Computed values

* ordered Ba$_{0.5}$Sr$_{0.5}$In$_2$O$_4$ [Pm]: r²SCAN+D3(BJ) (remark: doubtful: it includes the strain energy of another functional's geometry) mixing energy relative to BaIn$_2$O$_4$ and SrIn$_2$O$_4$ in the P21/m structure 6.839 meV/atom